crystal & space group & theory & remark & energy of mixing from Co2Si and Co2Ge in the Pnma structure [meV/atom] \\
\hline
Co8GeSi3 & Pm, No. 6 & r2SCAN & doubtful & 5.889 \\
Co4GeSi & Pmn21, No. 31 & SevenNet-l3i5 (machine-learned potential) & - & 11.43 \\